First-principles data

an excess W atom in non-crystalline Ta3N5 (defect charge +2, EF at mid-gap, mean over cells (lowest-energy site in each)) was studied in PBEsol on r2SCAN geometries (remark: not checked against measurements; a learned potential made the glass; charge or spin leaves the guest in some cells; the glass settled further in some cells; this method may prefer other sites), where its dissolution energy relative to bulk W equals -2.90 eV and its incorporation energy relative to an isolated W atom equals -12.05 eV.
solid C16H36N2O2Sb2 (SMILES CC(C)(C)[O][Sb]12=[Sb]([O]C(C)(C)C)([N]1C(C)(C)C)[N]2C(C)(C)C) (molecular crystal, space group P21/c, 2 formula units per primitive cell) was studied in r2SCAN+rVV10//rev-vdW-DF2 (remark: the same calculation in rev-vdW-DF2 missed its lab check on differences between like compounds; melting and decomposition are ignored), where its log10 of the vapor pressure in Pa at 25 °C equals -4.6, its log10 of the vapor pressure in Pa at 100 °C equals -0.1, its log10 of the vapor pressure in Pa at 150 °C equals 1.9, its log10 of the vapor pressure in Pa at 200 °C equals 3.6 and its T_sub at a vapor pressure of 1 Torr equals 429 K.
An In atom (neighbours O at 2.07, 2.11, 2.21 and 2.24 Å; H at 1.75 Å; nearest metal Zn at 3.25 Å; 1.75 Å from the defect) at an O vacancy holding two H (charge 0; as two H on metals; the missing O was bonded to 4 In; nearest metals In at 2.1 Å, In at 2.3 Å, In at 2.4 Å, In at 2.8 Å and Zn at 3.7 Å) in amorphous ternary oxide containing indium and zinc in a mole ratio of 2 to 1 was studied in r2SCAN ΔSCF (remark: not checked against measurements; a learned potential made the glass), where its In 3d chemical shift in binding energy, referenced to the average of all In sites in the defect-free film equals 0.06 eV.
The etch step (*O)SiF3 + HF(g) → *OH + SiF4(g) (HF breaking the last Si-O back bond; once the site has reacted with 2 HF) on α-quartz SiO2(10-10) with 7.6 vicinal silanols per nm² (1.31 nm² cell) was studied in rev-vdW-DF2//r2SCAN+rVV10 (remark: not checked against measurements), where its adsorption energy E_ads before reaction (negative = exothermic) equals -0.57 eV, its relative energy of the separated products (separated reactants = 0) equals -0.30 eV, its energy of the adsorbed products relative to the separated reactants equals -0.52 eV and its energy required to desorb the volatile reaction product equals 0.23 eV.
In and La co-doped wurtzite AlN (16.7% and 16.7% of cation sites, respectively) (fully relaxed, single Al32In8La8N48 SQS) was studied in DFT-LDA, where its static dielectric constant perpendicular to c at fixed strain equals 12.57 and its c-axis static dielectric constant, strain-clamped equals 14.51.
Within rev-vdW-DF2, substitutional defect S_Te in an unsupported 2H-WTe2 sheet one monolayer thick is found to have a preferred charge state when the Fermi level lies at the middle of the band gap of 0.00 e.
Cl_i in titanium monoaluminide (P4/mmm) (most stable interstitial site, Cl with 1 Al + 4 Ti neighbours, Al host atoms relaxed away from ideal sites, relative to gas-phase Cl2) was studied in PBEsol on rescaled r2SCAN geometries (remark: not checked against measurements; run without spin, though r2SCAN would give the crystal moments), where its solution energy without ZPE correction equals 1.58 eV and its zero-point-corrected dissolution energy (zero-point term from r²SCAN) equals 1.63 eV.
Within HSE, Ta_Zr in m-zirconium(IV) oxide (M_tot = 0 μ_B at q = +1, M_tot = 1 μ_B at q = 0) (remark: such energies were too low in their lab check) is found to have a vertical optical transition energy for electron ionization at q = 0 of 1.52 eV.
CHCCHCO adsorbed on Al/Ru-terminated RuAl(110) was studied in optB88-vdW//rev-vdW-DF2 (remark: the same calculation in rev-vdW-DF2 missed its lab check), where its binding energy to the surface (negative if bound) equals -4.10 eV and its ΔEf (vs. CH4(g), H2O(g), H2(g)) equals 4.33 eV.
F_O-Mg_Ga in beta-gallium sesquioxide (charge 0, O position with CN 3 and d(O–Ga) = 1.84–1.94 Å, plus Ga position with CN 6 and d(Ga–O) = 1.94–2.07 Å) was studied in r²SCAN (remark: such values missed their lab check), where its initial-state O 1s core-level binding-energy shift relative to the perfect crystal (single atom 2.2 Å from the defect center, lower value of the 2 inequivalent sites at that distance) equals -0.63 eV, its initial-state ΔEB(O 1s) w.r.t. perfect crystal (one atom at r = 2.2 Å from defect center, higher-valued of 2 site types at this r) equals -0.16 eV, its defect-induced change in the 1s binding energy of one oxygen atom 2.3 Å from the center of the defect (initial-state model, relative to the perfect crystal) equals -0.47 eV, its defect-induced change in the 1s binding energy of one oxygen atom 2.4 Å from the center of the defect (initial-state model, relative to the perfect crystal) equals -0.70 eV, its defect-induced change in the 1s binding energy of one oxygen atom 3.0 Å from the center of the defect (initial-state model, relative to the perfect crystal) equals 0.23 eV and its initial-state ΔBE(O 1s) w.r.t. perfect crystal (one atom at r = 3.1 Å from defect center, 3rd highest value of 3 site types at this r) equals -0.47 eV.
A Cl atom (in CH3AlClO3; bonded to Al; accepting an H bond from O) of the adsorbed product of the step O-AlMeCl* + O3 → O-AlCl(OOOMe)* (earlier: AlMe2Cl monomer binds at O-H and loses Me as CH4) on hydroxylated α-Al2O3(0001) slab carrying 15.3 bridging OH groups per square nanometer of surface (surface coverage 0.73 nm⁻²) was studied in r2SCAN on r2SCAN+rVV10 geometries (remark: the product may have lower forms), where its Bader effective charge of chlorine in the ground state equals -0.81 e, its q_Bader(Cl) with the core hole (hole charge included) equals 0.00 e and its gain in QTAIM electron population of the adsorbate due to the core hole (exaggerates the charge transfer) equals 0.14.
C_N-V_O in sinoite (disilicon dinitride oxide) (charge-state-specific ground-state geometry) was studied in HSE (remark: not checked against measurements), where its change in defect formation energy at -1.5% volumetric strain under hydrostatic deformation, charge state +1, Fermi level at the VBM equals 119 meV, its change in defect formation energy at +1.5% volumetric strain under hydrostatic deformation, charge state +1, Fermi level at the VBM equals -143 meV, its strain-induced shift in formation energy under -2% in-plane biaxial strain on (001), q = +1, EF = E_VBM equals 65 meV, its strain-induced shift in formation energy under +2% in-plane biaxial strain on (001), q = +1, EF = E_VBM equals -333 meV, its strain-induced shift in formation energy for charge state q = +1 with EF at the valence band maximum, uniaxial stress along [100], ε = -1% equals -65 meV and its strain-induced shift in formation energy for charge state q = +1 with EF at the valence band maximum, uniaxial stress along [100], ε = +1% equals 41 meV.